According to DFT-PBEsol, tetragonal YSrSi4 (space group No. 119) has a DOS within ~0.2 eV of EF of 0.365 states/eV per atom.

According to PET-OMAD-S (machine-learned potential), tetragonal MoGeSi (space group No. 107) (remark: without LO-TO splitting) has a highest Γ-point phonon frequency of 346 cm^-1.